Relaxed structures from a DFT study of O at the Σ5 (210)[001] symmetric tilt grain boundary in fcc Ag

They can include metastable forms and reference structures, such as a clean host or a free molecule. Learned potentials proposed many of the starting structures, and made any amorphous part.

A periodic cell (Ag116O), relaxed in r2SCAN with the first 14 atoms held:
117
Lattice="8.2101 0 0 0 9.1792 0 0 0 27.2499" pbc="T T T"
Ag 0.471 8.306 0.432
Ag 5.667 8.309 0.444
Ag 3.072 3.769 0.56
Ag 7.18 5.92 0.774
Ag 1.117 1.717 1.297
Ag 5.042 1.726 1.302
Ag 3.082 6.402 1.29
Ag 5.042 6.316 25.948
Ag 3.082 1.812 25.96
Ag 1.117 6.306 25.952
Ag 7.18 1.331 26.476
Ag 3.072 8.359 26.69
Ag 0.471 3.717 26.818
Ag 5.667 3.719 26.806
Ag 1 4.586 2.232
Ag 5.155 4.583 2.22
Ag 3.081 9.088 2.204
Ag 7.182 0.131 2.445
Ag 7.186 2.814 3.063
Ag 0.974 7.329 3.07
Ag 5.183 7.326 3.074
Ag 3.075 2.73 3.17
Ag 3.079 5.519 4.021
Ag 7.183 5.534 3.989
Ag 1.073 0.912 4.092
Ag 5.085 0.915 4.095
Ag 5.143 3.683 4.948
Ag 1.015 3.678 4.967
Ag 3.081 8.236 4.971
Ag 7.181 8.242 5.033
Ag 3.075 1.841 5.912
Ag 7.186 1.834 5.855
Ag 1.025 6.433 5.856
Ag 5.132 6.429 5.868
Ag 3.086 4.603 6.77
Ag 7.175 4.606 6.772
Ag 1.031 9.168 6.824
Ag 5.124 9.165 6.835
Ag 1.016 2.76 7.722
Ag 5.138 2.756 7.679
Ag 3.09 7.336 7.752
Ag 7.169 7.332 7.77
Ag 3.076 0.907 8.639
Ag 7.181 0.907 8.623
Ag 1.026 5.518 8.575
Ag 5.126 5.532 8.647
Ag 3.123 3.679 9.508
Ag 7.133 3.687 9.518
Ag 1.024 8.224 9.574
Ag 5.13 8.257 9.623
Ag 1.017 1.828 10.412
Ag 5.135 1.863 10.42
Ag 3.014 6.438 10.548
Ag 7.242 6.436 10.566
Ag 1.028 4.476 11.178
Ag 5.122 4.683 11.41
Ag 3.05 9.176 11.373
Ag 7.212 9.17 11.374
Ag 3.174 2.871 12.302
Ag 7.074 2.888 12.322
Ag 5.114 7.365 12.34
O 1.032 0.835 12.521
Ag 1.034 7.729 12.866
Ag 5.135 0.832 13.009
Ag 2.551 5.425 13.2
Ag 7.753 5.426 13.221
Ag 2.669 0.943 14.197
Ag 7.609 0.935 14.187
Ag 5.149 5.406 14.186
Ag 1.034 3.262 14.462
Ag 5.144 2.766 14.906
Ag 3.172 7.447 14.924
Ag 7.108 7.449 14.93
Ag 5.14 0.096 15.803
Ag 3.079 4.578 15.865
Ag 7.203 4.581 15.88
Ag 1.035 9.057 16.081
Ag 1.033 6.362 16.679
Ag 3.056 1.856 16.777
Ag 7.226 1.853 16.773
Ag 5.141 6.443 16.806
Ag 1.035 3.654 17.639
Ag 5.138 3.667 17.676
Ag 3.139 8.264 17.718
Ag 7.138 8.266 17.715
Ag 5.135 0.934 18.626
Ag 3.068 5.506 18.59
Ag 7.206 5.508 18.612
Ag 1.036 0.937 18.68
Ag 3.087 2.757 19.526
Ag 7.189 2.753 19.513
Ag 1.025 7.348 19.491
Ag 5.145 7.34 19.551
Ag 1.038 4.582 20.424
Ag 5.129 4.588 20.422
Ag 3.09 0.007 20.474
Ag 7.184 0.009 20.469
Ag 3.076 6.43 21.323
Ag 1.029 1.845 21.405
Ag 5.136 1.842 21.392
Ag 7.196 6.425 21.382
Ag 7.183 3.657 22.227
Ag 3.085 3.65 22.286
Ag 1.019 8.264 22.275
Ag 5.145 8.266 22.29
Ag 3.081 0.928 23.229
Ag 1.075 5.503 23.157
Ag 5.086 5.508 23.156
Ag 7.185 0.942 23.253
Ag 3.077 7.318 24.075
Ag 0.971 2.739 24.188
Ag 5.187 2.737 24.181
Ag 7.187 7.403 24.182
Ag 7.181 4.726 24.809
Ag 0.999 9.173 25.019
Ag 5.157 9.172 25.025
Ag 3.082 4.497 25.05

A periodic cell (Ag116O), relaxed in r2SCAN with the first 14 atoms held:
117
Lattice="8.2101 0 0 0 9.1792 0 0 0 27.2499" pbc="T T T"
Ag 0.471 8.306 0.432
Ag 5.667 8.309 0.444
Ag 3.072 3.769 0.56
Ag 7.18 5.92 0.774
Ag 1.117 1.717 1.297
Ag 5.042 1.726 1.302
Ag 3.082 6.402 1.29
Ag 5.042 6.316 25.948
Ag 3.082 1.812 25.96
Ag 1.117 6.306 25.952
Ag 7.18 1.331 26.476
Ag 3.072 8.359 26.69
Ag 0.471 3.717 26.818
Ag 5.667 3.719 26.806
Ag 1.002 4.594 2.223
Ag 5.155 4.588 2.22
Ag 3.081 9.092 2.199
Ag 7.183 0.139 2.439
Ag 7.19 2.82 3.061
Ag 0.975 7.338 3.061
Ag 5.186 7.336 3.075
Ag 3.077 2.734 3.171
Ag 3.082 5.531 4.011
Ag 7.185 5.545 3.976
Ag 1.073 0.919 4.09
Ag 5.09 0.921 4.098
Ag 5.147 3.687 4.941
Ag 1.019 3.687 4.954
Ag 3.083 8.25 4.967
Ag 7.186 8.257 5.028
Ag 1.031 6.45 5.835
Ag 3.077 1.846 5.916
Ag 7.194 1.843 5.859
Ag 5.136 6.443 5.858
Ag 3.088 4.618 6.745
Ag 7.184 4.624 6.746
Ag 1.037 0 6.833
Ag 5.129 9.177 6.844
Ag 1.022 2.772 7.711
Ag 5.146 2.768 7.669
Ag 3.084 7.358 7.739
Ag 7.188 7.356 7.757
Ag 1.032 5.548 8.545
Ag 7.199 0.92 8.635
Ag 5.134 5.558 8.617
Ag 3.072 0.916 8.657
Ag 3.131 3.691 9.463
Ag 7.141 3.7 9.467
Ag 1.033 8.24 9.617
Ag 5.135 8.244 9.613
Ag 5.143 1.853 10.402
Ag 1.029 1.79 10.485
Ag 3.026 6.465 10.553
Ag 7.247 6.461 10.56
Ag 1.034 4.511 11.116
Ag 5.136 4.75 11.302
Ag 3.072 0.018 11.395
Ag 7.206 0.011 11.38
Ag 3.01 2.825 12.204
Ag 7.266 2.833 12.201
Ag 5.128 7.397 12.403
Ag 1.038 7.831 12.806
O 5.14 3.253 13.011
Ag 5.153 0.848 13.094
Ag 2.509 5.429 13.201
Ag 7.781 5.429 13.213
Ag 7.767 0.843 14.044
Ag 2.552 0.848 14.076
Ag 5.14 5.359 14.195
Ag 1.036 3.222 14.466
Ag 3.178 7.421 14.917
Ag 7.078 7.437 14.903
Ag 5.111 2.728 15.169
Ag 5.123 0.039 15.858
Ag 3.045 4.598 15.893
Ag 7.217 4.593 15.899
Ag 1.032 9.019 16.072
Ag 2.989 1.819 16.748
Ag 7.272 1.816 16.721
Ag 1.02 6.36 16.719
Ag 5.136 6.423 16.804
Ag 1.024 3.635 17.656
Ag 5.13 3.659 17.744
Ag 3.119 8.233 17.739
Ag 7.142 8.242 17.729
Ag 5.128 0.923 18.61
Ag 3.064 5.49 18.616
Ag 7.195 5.491 18.635
Ag 1.026 0.909 18.685
Ag 3.069 2.732 19.533
Ag 7.191 2.729 19.514
Ag 1.016 7.331 19.52
Ag 5.139 7.326 19.558
Ag 1.032 4.567 20.434
Ag 5.121 4.575 20.444
Ag 3.088 9.173 20.48
Ag 7.174 9.176 20.475
Ag 3.07 6.423 21.34
Ag 1.025 1.83 21.41
Ag 5.13 1.831 21.383
Ag 7.189 6.418 21.4
Ag 7.183 3.647 22.232
Ag 3.077 3.64 22.293
Ag 1.014 8.259 22.283
Ag 5.142 8.257 22.3
Ag 3.08 0.921 23.231
Ag 1.072 5.496 23.163
Ag 5.081 5.502 23.162
Ag 7.179 0.935 23.257
Ag 3.071 7.317 24.082
Ag 0.968 2.735 24.191
Ag 5.184 2.733 24.177
Ag 7.188 7.403 24.196
Ag 7.18 4.724 24.811
Ag 0.998 9.174 25.022
Ag 5.156 9.171 25.03
Ag 3.079 4.496 25.052

A periodic cell (Ag116O), relaxed in r2SCAN with the first 14 atoms held:
117
Lattice="8.2101 0 0 0 9.1792 0 0 0 27.2499" pbc="T T T"
Ag 0.471 8.306 0.432
Ag 5.667 8.309 0.444
Ag 3.072 3.769 0.56
Ag 7.18 5.92 0.774
Ag 1.117 1.717 1.297
Ag 5.042 1.726 1.302
Ag 3.082 6.402 1.29
Ag 5.042 6.316 25.948
Ag 3.082 1.812 25.96
Ag 1.117 6.306 25.952
Ag 7.18 1.331 26.476
Ag 3.072 8.359 26.69
Ag 0.471 3.717 26.818
Ag 5.667 3.719 26.806
Ag 1.001 4.592 2.231
Ag 5.153 4.585 2.233
Ag 3.079 9.089 2.2
Ag 7.184 0.132 2.443
Ag 7.183 2.818 3.061
Ag 0.973 7.329 3.073
Ag 5.186 7.326 3.076
Ag 3.075 2.743 3.169
Ag 3.08 5.524 4.041
Ag 7.188 5.531 4.007
Ag 1.077 0.929 4.085
Ag 5.083 0.931 4.082
Ag 1.017 3.69 4.975
Ag 5.139 3.688 4.979
Ag 3.078 8.248 4.962
Ag 7.187 8.249 5.023
Ag 7.192 1.851 5.848
Ag 3.082 1.872 5.912
Ag 1.027 6.434 5.886
Ag 5.127 6.423 5.874
Ag 1.04 0.017 6.809
Ag 5.124 0.025 6.806
Ag 3.064 4.6 6.824
Ag 7.187 4.599 6.814
Ag 1.002 2.784 7.748
Ag 5.162 2.789 7.745
Ag 3.093 7.329 7.706
Ag 7.135 7.369 7.682
Ag 3.089 0.968 8.606
Ag 7.19 0.952 8.599
Ag 1.034 5.5 8.673
Ag 5.147 5.514 8.668
Ag 1.157 8.32 9.543
Ag 5.066 8.258 9.542
Ag 3.087 3.649 9.571
Ag 7.192 3.747 9.663
O 7.66 6.815 9.796
Ag 0.926 1.848 10.508
Ag 5.266 1.843 10.495
Ag 3.1 6.442 10.49
Ag 7.193 8.877 11.193
Ag 3.107 0.188 11.299
Ag 1.108 4.503 11.41
Ag 5.075 4.524 11.379
Ag 7.191 6.179 11.876
Ag 3.108 2.731 12.359
Ag 4.793 7.589 12.524
Ag 1.421 7.618 12.59
Ag 7.185 3.376 12.925
Ag 0.431 0.972 13.138
Ag 5.727 0.958 13.122
Ag 3.093 5.345 13.12
Ag 3.082 0.7 14.117
Ag 0.551 5.505 14.149
Ag 5.637 5.503 14.139
Ag 7.189 7.891 14.306
Ag 1.164 2.859 14.924
Ag 5.011 2.85 14.916
Ag 3.105 7.3 15.021
Ag 1.001 9.147 15.825
Ag 5.175 9.157 15.825
Ag 3.095 4.644 15.884
Ag 7.194 4.426 16.079
Ag 7.194 1.745 16.663
Ag 3.086 1.797 16.773
Ag 0.981 6.418 16.781
Ag 5.202 6.419 16.778
Ag 7.192 8.231 17.636
Ag 1.085 3.634 17.72
Ag 5.092 3.632 17.719
Ag 3.09 8.242 17.7
Ag 1.02 0.886 18.594
Ag 5.152 0.887 18.595
Ag 3.088 5.511 18.622
Ag 7.189 5.502 18.679
Ag 3.085 2.713 19.54
Ag 7.191 2.721 19.473
Ag 1.019 7.334 19.531
Ag 5.15 7.334 19.534
Ag 1.045 4.568 20.445
Ag 5.123 4.564 20.446
Ag 7.188 9.166 20.448
Ag 3.083 9.167 20.451
Ag 3.083 6.426 21.342
Ag 1.025 1.817 21.369
Ag 5.139 1.816 21.372
Ag 7.186 6.415 21.413
Ag 7.187 3.633 22.215
Ag 3.081 3.629 22.292
Ag 1.019 8.26 22.286
Ag 5.141 8.258 22.285
Ag 3.078 0.918 23.217
Ag 7.186 0.928 23.244
Ag 1.079 5.495 23.166
Ag 5.081 5.496 23.165
Ag 3.077 7.317 24.083
Ag 0.971 2.728 24.176
Ag 5.188 2.725 24.173
Ag 7.185 7.398 24.195
Ag 7.183 4.71 24.8
Ag 1 9.176 25.019
Ag 5.155 9.173 25.02
Ag 3.08 4.492 25.052

A periodic cell (Ag116O), relaxed in r2SCAN with the first 14 atoms held:
117
Lattice="8.2101 0 0 0 9.1792 0 0 0 27.2499" pbc="T T T"
Ag 0.471 8.306 0.432
Ag 5.667 8.309 0.444
Ag 3.072 3.769 0.56
Ag 7.18 5.92 0.774
Ag 1.117 1.717 1.297
Ag 5.042 1.726 1.302
Ag 3.082 6.402 1.29
Ag 5.042 6.316 25.948
Ag 3.082 1.812 25.96
Ag 1.117 6.306 25.952
Ag 7.18 1.331 26.476
Ag 3.072 8.359 26.69
Ag 0.471 3.717 26.818
Ag 5.667 3.719 26.806
Ag 1.008 4.595 2.225
Ag 5.161 4.585 2.217
Ag 3.091 9.09 2.205
Ag 7.19 0.138 2.441
Ag 7.198 2.82 3.057
Ag 0.988 7.341 3.07
Ag 5.198 7.331 3.072
Ag 3.088 2.734 3.173
Ag 3.097 5.527 4.018
Ag 7.198 5.543 3.982
Ag 1.09 0.921 4.088
Ag 5.103 0.924 4.096
Ag 5.168 3.69 4.945
Ag 1.033 3.687 4.958
Ag 3.105 8.246 4.973
Ag 7.202 8.255 5.027
Ag 1.054 6.443 5.845
Ag 3.1 1.849 5.916
Ag 7.215 1.845 5.856
Ag 5.156 6.441 5.862
Ag 1.062 0 6.821
Ag 5.154 0.003 6.838
Ag 3.115 4.61 6.761
Ag 7.208 4.623 6.765
Ag 1.056 2.777 7.714
Ag 5.171 2.775 7.677
Ag 7.211 7.358 7.749
Ag 3.122 7.352 7.75
Ag 3.11 0.932 8.648
Ag 7.222 0.936 8.623
Ag 1.074 5.541 8.57
Ag 5.168 5.547 8.636
Ag 3.159 3.703 9.514
Ag 7.188 3.688 9.495
Ag 1.08 8.26 9.584
Ag 5.16 8.272 9.614
Ag 5.147 1.889 10.422
Ag 1.089 1.831 10.492
Ag 3.104 6.411 10.518
Ag 7.305 6.475 10.488
Ag 1.056 4.511 11.167
Ag 7.272 0.082 11.343
Ag 3.041 0.057 11.382
Ag 5.226 4.67 11.388
Ag 7.195 2.821 12.279
Ag 3.184 2.946 12.355
Ag 5.45 7.385 12.376
O 3.133 7.284 12.688
Ag 5.115 0.881 13.007
Ag 0.882 7.911 12.961
Ag 7.565 5.418 13.137
Ag 2.188 5.334 13.466
Ag 7.609 0.835 14.111
Ag 2.551 0.921 14.1
Ag 4.96 5.355 14.15
Ag 0.914 3.156 14.568
Ag 5.063 2.749 14.945
Ag 3.109 7.447 15.03
Ag 7.049 7.391 14.957
Ag 5.1 0.076 15.816
Ag 7.112 4.605 15.854
Ag 3.027 4.528 15.965
Ag 0.987 9.047 16.065
Ag 7.194 1.848 16.721
Ag 0.981 6.343 16.706
Ag 2.989 1.806 16.761
Ag 5.088 6.425 16.812
Ag 0.961 3.632 17.657
Ag 5.109 3.634 17.697
Ag 3.084 8.235 17.745
Ag 7.104 8.246 17.725
Ag 5.104 0.913 18.616
Ag 3.031 5.488 18.628
Ag 7.158 5.492 18.617
Ag 0.987 0.913 18.677
Ag 3.045 2.732 19.516
Ag 7.152 2.727 19.516
Ag 0.982 7.331 19.517
Ag 5.114 7.324 19.569
Ag 1 4.564 20.429
Ag 5.101 4.569 20.43
Ag 3.059 9.174 20.474
Ag 7.152 9.176 20.477
Ag 3.048 6.423 21.338
Ag 1.004 1.831 21.407
Ag 5.105 1.829 21.39
Ag 7.168 6.414 21.394
Ag 7.161 3.645 22.232
Ag 3.059 3.637 22.284
Ag 0.995 8.258 22.283
Ag 5.125 8.26 22.302
Ag 3.063 0.921 23.229
Ag 1.058 5.494 23.16
Ag 5.068 5.5 23.159
Ag 7.168 0.935 23.257
Ag 3.063 7.317 24.078
Ag 0.956 2.735 24.192
Ag 5.175 2.735 24.18
Ag 7.176 7.403 24.191
Ag 7.174 4.724 24.811
Ag 0.991 9.173 25.022
Ag 5.151 9.176 25.03
Ag 3.074 4.493 25.05

A periodic cell (Ag116O), relaxed in r2SCAN with the first 14 atoms held:
117
Lattice="8.2101 0 0 0 9.1792 0 0 0 27.2499" pbc="T T T"
Ag 0.471 8.306 0.432
Ag 5.667 8.309 0.444
Ag 3.072 3.769 0.56
Ag 7.18 5.92 0.774
Ag 1.117 1.717 1.297
Ag 5.042 1.726 1.302
Ag 3.082 6.402 1.29
Ag 5.042 6.316 25.948
Ag 3.082 1.812 25.96
Ag 1.117 6.306 25.952
Ag 7.18 1.331 26.476
Ag 3.072 8.359 26.69
Ag 0.471 3.717 26.818
Ag 5.667 3.719 26.806
Ag 1.004 4.605 2.23
Ag 5.153 4.599 2.226
Ag 3.081 9.098 2.196
Ag 7.185 0.148 2.44
Ag 7.189 2.836 3.06
Ag 5.187 7.349 3.078
Ag 0.977 7.351 3.072
Ag 3.079 2.753 3.17
Ag 3.083 5.545 4.032
Ag 7.187 5.559 3.992
Ag 1.073 0.947 4.087
Ag 5.093 0.95 4.091
Ag 1.024 3.713 4.969
Ag 5.144 3.717 4.965
Ag 3.087 8.28 4.957
Ag 7.188 8.279 5.03
Ag 3.084 1.891 5.915
Ag 7.189 1.887 5.859
Ag 1.033 6.471 5.86
Ag 5.136 6.471 5.866
Ag 1.038 0.046 6.814
Ag 5.133 0.051 6.823
Ag 3.082 4.647 6.803
Ag 7.191 4.649 6.78
Ag 1.041 2.814 7.74
Ag 5.131 2.824 7.72
Ag 3.083 7.404 7.706
Ag 7.196 7.392 7.76
Ag 3.075 0.99 8.638
Ag 7.206 0.991 8.603
Ag 1.018 5.575 8.618
Ag 5.151 5.572 8.624
Ag 7.205 3.727 9.534
Ag 3.064 3.748 9.6
Ag 1.032 8.334 9.584
Ag 5.151 8.322 9.565
Ag 5.164 1.945 10.437
Ag 3.058 6.541 10.417
Ag 7.228 6.552 10.536
Ag 1.012 1.916 10.57
Ag 3.089 0.1 11.322
Ag 7.217 0.101 11.313
Ag 1.008 4.649 11.338
Ag 5.142 4.658 11.309
Ag 3.096 2.825 12.391
Ag 5.101 7.436 12.351
Ag 7.156 2.916 12.53
O 7.179 5.209 12.497
Ag 1.098 7.73 12.563
Ag 3.058 5.514 12.948
Ag 5.194 0.892 13.022
Ag 7.803 0.664 13.94
Ag 2.633 0.66 14.031
Ag 5.499 5.33 14.131
Ag 0.619 5.437 14.117
Ag 1.057 2.805 14.844
Ag 5.108 2.725 14.969
Ag 3.091 7.29 14.968
Ag 7.123 7.409 14.969
Ag 3.085 4.561 15.715
Ag 5.084 9.146 15.76
Ag 7.185 4.42 16.07
Ag 1.042 8.991 16.074
Ag 3.052 1.749 16.721
Ag 7.203 1.686 16.694
Ag 1.014 6.294 16.797
Ag 5.134 6.348 16.775
Ag 1.086 3.561 17.682
Ag 5.066 3.577 17.69
Ag 3.13 8.175 17.739
Ag 7.129 8.177 17.74
Ag 5.126 0.852 18.596
Ag 3.08 5.43 18.595
Ag 1.027 0.85 18.678
Ag 7.175 5.443 18.684
Ag 3.08 2.667 19.534
Ag 7.176 2.68 19.472
Ag 1.023 7.284 19.531
Ag 5.132 7.271 19.569
Ag 1.039 4.519 20.429
Ag 5.113 4.516 20.437
Ag 3.088 9.127 20.485
Ag 7.171 9.133 20.476
Ag 3.071 6.38 21.339
Ag 1.02 1.79 21.397
Ag 5.134 1.785 21.384
Ag 7.185 6.38 21.415
Ag 7.182 3.61 22.216
Ag 3.076 3.6 22.292
Ag 1.013 8.227 22.285
Ag 5.14 8.224 22.304
Ag 3.077 0.895 23.235
Ag 1.075 5.468 23.161
Ag 5.077 5.472 23.16
Ag 7.181 0.91 23.254
Ag 3.071 7.298 24.083
Ag 0.967 2.713 24.187
Ag 5.186 2.712 24.179
Ag 7.186 7.382 24.201
Ag 7.18 4.702 24.8
Ag 0.996 9.16 25.021
Ag 5.157 9.161 25.029
Ag 3.08 4.488 25.051

A periodic cell (Ag116O), relaxed in r2SCAN with the first 14 atoms held:
117
Lattice="8.2101 0 0 0 9.1792 0 0 0 27.2499" pbc="T T T"
Ag 0.471 8.306 0.432
Ag 5.667 8.309 0.444
Ag 3.072 3.769 0.56
Ag 7.18 5.92 0.774
Ag 1.117 1.717 1.297
Ag 5.042 1.726 1.302
Ag 3.082 6.402 1.29
Ag 5.042 6.316 25.948
Ag 3.082 1.812 25.96
Ag 1.117 6.306 25.952
Ag 7.18 1.331 26.476
Ag 3.072 8.359 26.69
Ag 0.471 3.717 26.818
Ag 5.667 3.719 26.806
Ag 1.001 4.605 2.23
Ag 5.153 4.598 2.225
Ag 3.083 9.096 2.205
Ag 7.183 0.154 2.432
Ag 7.185 2.837 3.061
Ag 5.185 7.346 3.075
Ag 0.974 7.352 3.073
Ag 3.079 2.753 3.172
Ag 3.079 5.547 4.026
Ag 7.184 5.559 3.998
Ag 1.072 0.948 4.086
Ag 5.088 0.95 4.091
Ag 1.014 3.713 4.97
Ag 5.148 3.718 4.964
Ag 3.082 8.275 4.97
Ag 7.183 8.287 5.015
Ag 3.077 1.894 5.915
Ag 7.189 1.883 5.86
Ag 1.026 6.472 5.86
Ag 5.133 6.473 5.864
Ag 1.032 0.045 6.814
Ag 5.124 0.052 6.823
Ag 3.078 4.647 6.779
Ag 7.187 4.651 6.803
Ag 1.007 2.813 7.74
Ag 5.154 2.824 7.718
Ag 3.078 7.394 7.742
Ag 7.183 7.402 7.721
Ag 3.063 0.987 8.623
Ag 7.194 0.99 8.619
Ag 1.046 5.574 8.616
Ag 5.113 5.574 8.622
Ag 3.069 3.722 9.528
Ag 7.204 3.751 9.602
Ag 1.031 8.331 9.583
Ag 5.117 8.323 9.566
Ag 5.113 1.942 10.431
Ag 7.21 6.54 10.416
Ag 3.047 6.552 10.528
Ag 1.045 1.917 10.567
Ag 3.052 0.101 11.327
Ag 7.189 0.098 11.309
Ag 1.053 4.647 11.335
Ag 5.125 4.657 11.307
Ag 5.16 7.434 12.349
Ag 7.175 2.827 12.396
Ag 3.108 2.906 12.522
O 3.074 5.207 12.489
Ag 0.97 7.732 12.574
Ag 7.209 5.518 12.944
Ag 5.099 0.894 13.011
Ag 2.511 0.656 13.967
Ag 7.658 0.651 14.019
Ag 4.768 5.322 14.122
Ag 1.432 5.421 14.116
Ag 1.015 2.788 14.847
Ag 5.147 2.716 14.968
Ag 7.191 7.286 14.97
Ag 3.139 7.384 14.983
Ag 7.191 4.547 15.708
Ag 5.181 9.133 15.75
Ag 3.083 4.411 16.061
Ag 1.025 8.988 16.078
Ag 3.068 1.681 16.709
Ag 7.214 1.74 16.712
Ag 1.036 6.285 16.8
Ag 5.145 6.337 16.768
Ag 0.975 3.55 17.68
Ag 5.202 3.574 17.688
Ag 3.142 8.166 17.749
Ag 7.136 8.174 17.731
Ag 5.137 0.846 18.594
Ag 7.185 5.422 18.61
Ag 1.034 0.843 18.682
Ag 3.094 5.435 18.663
Ag 3.09 2.676 19.489
Ag 7.188 2.658 19.517
Ag 1.016 7.275 19.531
Ag 5.155 7.264 19.566
Ag 1.032 4.513 20.425
Ag 5.138 4.511 20.438
Ag 3.096 9.126 20.482
Ag 7.179 9.123 20.478
Ag 1.038 1.786 21.401
Ag 5.13 1.781 21.381
Ag 3.075 6.383 21.351
Ag 7.196 6.367 21.399
Ag 7.189 3.603 22.229
Ag 3.083 3.6 22.28
Ag 1.016 8.221 22.287
Ag 5.149 8.221 22.302
Ag 3.083 0.892 23.233
Ag 1.077 5.464 23.16
Ag 5.083 5.468 23.16
Ag 7.184 0.906 23.255
Ag 3.076 7.295 24.085
Ag 0.97 2.712 24.189
Ag 5.189 2.709 24.178
Ag 7.188 7.378 24.194
Ag 7.182 4.703 24.804
Ag 3.082 4.486 25.049
Ag 0.995 9.16 25.021
Ag 5.16 9.156 25.028

A periodic cell (Ag115O), relaxed in r2SCAN with the first 14 atoms held:
116
Lattice="8.2101 0 0 0 9.1792 0 0 0 27.2499" pbc="T T T"
Ag 0.471 8.306 0.432
Ag 5.667 8.309 0.444
Ag 3.072 3.769 0.56
Ag 7.18 5.92 0.774
Ag 1.117 1.717 1.297
Ag 5.042 1.726 1.302
Ag 3.082 6.402 1.29
Ag 5.042 6.316 25.948
Ag 3.082 1.812 25.96
Ag 1.117 6.306 25.952
Ag 7.18 1.331 26.476
Ag 3.072 8.359 26.69
Ag 0.471 3.717 26.818
Ag 5.667 3.719 26.806
Ag 0.995 4.583 2.234
Ag 5.158 4.577 2.233
Ag 3.08 9.09 2.216
Ag 7.182 0.128 2.453
Ag 7.186 2.807 3.094
Ag 0.974 7.33 3.077
Ag 5.185 7.326 3.084
Ag 3.076 2.726 3.186
Ag 3.08 5.521 4.033
Ag 7.183 5.535 4.008
Ag 1.071 0.915 4.115
Ag 5.09 0.915 4.123
Ag 1.019 3.682 4.986
Ag 5.141 3.683 4.979
Ag 3.079 8.245 4.993
Ag 7.186 8.254 5.054
Ag 7.192 1.837 5.906
Ag 1.028 6.443 5.869
Ag 5.131 6.441 5.881
Ag 3.071 1.841 5.951
Ag 3.077 4.606 6.8
Ag 7.186 4.61 6.801
Ag 1.03 9.173 6.88
Ag 5.126 9.168 6.882
Ag 5.139 2.748 7.727
Ag 1.019 2.767 7.766
Ag 3.088 7.348 7.783
Ag 7.175 7.347 7.798
Ag 5.131 5.532 8.634
Ag 1.028 5.566 8.6
Ag 3.088 0.915 8.704
Ag 7.173 0.915 8.692
Ag 3.141 3.678 9.529
Ag 7.12 3.68 9.532
Ag 5.133 8.291 9.65
Ag 1.027 8.244 9.674
Ag 1.023 1.81 10.529
Ag 5.133 1.85 10.609
Ag 3.018 6.462 10.598
Ag 7.245 6.462 10.599
Ag 1.027 4.506 11.131
Ag 3.035 0.079 11.441
Ag 7.229 0.076 11.435
Ag 5.129 4.583 11.428
O 5.13 6.87 11.535
Ag 3.077 2.892 12.33
Ag 7.181 2.896 12.332
Ag 1.031 7.986 12.997
Ag 2.436 5.449 13.238
Ag 7.837 5.448 13.243
Ag 5.128 8.414 13.164
Ag 5.134 5.619 14.025
Ag 2.949 0.861 14.1
Ag 7.318 0.86 14.094
Ag 5.13 2.773 14.54
Ag 1.026 2.994 14.538
Ag 3.097 7.411 15.006
Ag 7.166 7.415 15.005
Ag 3.12 4.568 15.771
Ag 7.146 4.571 15.778
Ag 1.028 0.015 15.91
Ag 5.132 0.121 15.85
Ag 3.061 1.901 16.701
Ag 7.205 1.9 16.696
Ag 1.024 6.4 16.677
Ag 5.134 6.461 16.769
Ag 1.027 3.684 17.568
Ag 5.131 3.662 17.599
Ag 3.083 8.307 17.71
Ag 7.181 8.313 17.707
Ag 3.07 5.516 18.531
Ag 7.192 5.519 18.547
Ag 1.03 0.959 18.617
Ag 5.128 0.955 18.598
Ag 3.074 2.772 19.482
Ag 7.19 2.771 19.465
Ag 1.02 7.358 19.49
Ag 5.137 7.362 19.511
Ag 1.032 4.593 20.377
Ag 5.125 4.595 20.373
Ag 3.078 0.028 20.456
Ag 7.184 0.033 20.452
Ag 3.075 6.438 21.293
Ag 7.186 6.432 21.342
Ag 1.026 1.856 21.372
Ag 5.129 1.857 21.363
Ag 7.182 3.668 22.198
Ag 3.078 3.66 22.256
Ag 1.016 8.275 22.262
Ag 5.14 8.278 22.267
Ag 1.069 5.509 23.136
Ag 5.086 5.511 23.13
Ag 3.077 0.94 23.218
Ag 7.183 0.952 23.242
Ag 3.074 7.323 24.062
Ag 0.971 2.746 24.171
Ag 5.183 2.743 24.167
Ag 7.186 7.403 24.153
Ag 7.181 4.724 24.798
Ag 3.081 4.5 25.035
Ag 0.995 9.176 25.013
Ag 5.158 9.173 25.016
